Calculated properties

HSE run on ZrHfO4 (#7), point defect Ga_Hf, polar orthorhombic phase, Hf and Zr in alternate (001) planes, charge +1, spin 1, about C1 symmetry, nucleus: O with 2 Hf at 2.09 to 2.19 Å, 1 Zr at 2.24 Å and 1 O at 2.26 Å, 5.03 Å from the atom with the most spin (remark: a lower, rearranged state exists) finished: integrated p spin density inside the atomic PAW sphere = 0.320 electrons
r²SCAN run on amorphous InGaZnO4, O atom (bonded to 2 Ga and 1 Zn; 3.51 Å from the defect) at an O vacancy (charge 0; the missing O was bonded to 2 In, 1 Ga and 1 Zn; nearest metals Ga at 1.4 Å, In at 2.0 Å, Zn at 2.5 Å, In at 2.7 Å and Zn at 3.2 Å) (remark: such values missed their lab check; a learned potential made the glass) finished: ¹⁷O quadrupole coupling C_Q (eQV_zz/h) = 5.05 MHz, asymmetry parameter of the nuclear quadrupole interaction = 0.52